HSE gives monoclinic PdKCsI2Cl2 (P2/m) (remark: doubtful: the cell and its end members may not have kept one structure) an energy of mixing from CsKPdCl4 and CsKPdI4 in the Pmmm structure of 5.485 meV/atom.